Within GGA-PBEsol, Sr2Rh (#225) is found to have a formation energy of -0.06 eV per atom.
Cd2Zn2SeTe3 (Cm) was studied in AM05, where its formation energy equals -0.35 eV per atom.
SiCl2 (#62) was studied in rVV10, where its formation energy equals -1.11 eV per atom.
Within BEEF-vdW, Rb6Au4BrCl (I4/mmm) is found to have a formation energy of -0.95 eV per atom.
Na2Li2SnO4 (#12) was studied in HSE (remark: doubtful: it includes the strain energy of another functional's geometry), where its formation energy equals -1.77 eV per atom.
Cd2Zn3O5 (#160) was studied in rVV10 (remark: doubtful: it includes the strain energy of another functional's geometry), where its formation energy equals -1.36 eV per atom.
Pt2Si2S5O (Cm) was studied in r2SCAN+rVV10, where its formation energy equals -0.87 eV per atom.
Pd2AuIn3 (#164) was studied in rev-vdW-DF2, where its formation energy equals -0.32 eV per atom.